Computed values

compound  symmetry  system  observed  functional  remark  ionization energy [eV]
indium antimonide-I (110)  -  9.4 Å film  ionisation energy 4.77 eV (single crystal, (110) face, 300 K, p-type, 5e14 cm-3, photoelectric emission)  HSE03  -  4.85
gallium aluminum antimonide Ga2Al3Sb5  Cm, monoclinic  (010)-oriented surface, 4.4 Å film  -  DFT (PBE)  -  5.01
molybdenum tungsten sulfide MoWS4  Cm, monoclinic  2D form, 2 layers  -  PBE+D3(BJ)  doubtful  5.27
gallium antimonide  -  slab cut parallel to the (10-10) plane, about 11 Å thick, with P for the outermost Sb  -  DFT (PBE)  -  4.90
indium gallium arsenide In2Ga3As5  C2, monoclinic  (100)-oriented surface, 9.2 Å film  -  DFT (PBEsol)  -  4.68
chalcopyrite silver aluminum sulfide (110)  I-42d, tetragonal  4.0 Å film  -  PBEsol+D3(BJ)  -  6.33
rocksalt barium telluride (110)  -  7.4 Å film  BaTe (cubic, Fm-3m): ionisation energy 4.8 eV (298 K, photoelectric threshold)  DFT (PBEsol)  -  3.61
BaSeS  Cc  (010) surface, 4.9 Å film  -  DFT (PBE)  -  5.25
h-magnesium oxide (0001)  -  6.3 Å film  MgO (Fm-3m): ionisation energy 9.1 eV (UPS)  DFT (PBEsol)  -  5.60
gallium aluminum nitride GaAlN2  P3m1, trigonal  (11-20)-oriented surface, 9.5 Å film  -  HSE06@PBE  -  6.71
hexagonal Gd2O3  P-3m1  (0001) surface, 11.7 Å film  -  DFT (PBEsol)  -  5.85
bismuth telluride  -  2D form  -  WC  -  5.44
CsRbSnF6  P3m1  (11-20) surface, 6.2 Å film  -  hybrid DFT (HSE06)  -  9.49
gallium(II) sulfide  R-3m, rhombohedral  2D form, 3 layers  GaS (P63/mmc): ionisation energy 6.5 eV  DFT-LDA  -  5.90
Nb2O5  Pmmn  (010) surface, 19.3 Å film  Nb2O5 (phase not stated): ionisation energy 7.79 eV  HSE06@PBE  -  6.96
zincblende SiGe (110)  -  7.9 Å film, hydrogen-capped  -  r2SCAN+rVV10  -  4.73
indium gallium arsenide In2GaAs3  Cc, monoclinic  (010)-oriented surface, 19.0 Å film  -  DFT (PBEsol)  -  4.86
bismuth antimonide (010)  P2_1/m, monoclinic  11.2 Å film  -  DFT (PBE)  -  4.46
4H-germanium (0001)  -  19.7 Å film, hydrogen-capped  -  vdW-DF-C09  -  4.23
Bi4S3Te3  C2/m, monoclinic  2D form, 1 layer  -  r2SCAN+D4  -  5.66
MoSeTe  R3m  sheet, 3 layers  -  PBE+D3(BJ)  doubtful  3.54
As2S3  P21/c  sheet, 2 layers  -  DFT-LDA  -  5.89
indium gallium telluride InGaTe2  -  2D form  -  hybrid DFT (HSE06)  doubtful  5.71
titanium tungsten oxide TiWO5  Pmn2_1, orthorhombic  (100)-oriented surface, 5.7 Å film  -  revPBE  -  6.71